Simulation summary

Calculations on tetragonal CaCoNiSi₂ [No. 119] with optB86b-vdW yield an electronic density of states near the Fermi level (within about 0.2 eV) of 0.740 states/eV per atom.

With r2SCAN+rVV10, we obtain for manganese incorporated on the magnesium sublattice (Mn_Mg) in rocksaline MgMoN₂ (25% Mn doping) a theoretical widest band gap in the vicinity of the Fermi level of 0.603 eV and a theoretical occupied-unoccupied gap of 0.603 eV.

With DFT-HSE06, we obtain for trigonal SnSi₃O₈ [No. 143] a ΔHf of -2.56 eV/atom.

Calculations on cubic MnRh₂Ga(110) [No. 225] (4.2 Å thick) with DFT-r2SCAN yield a spin polarization near the Fermi level of 30.61 % and a highest spin magnetic moment among all atomic sites of 4.171 μB.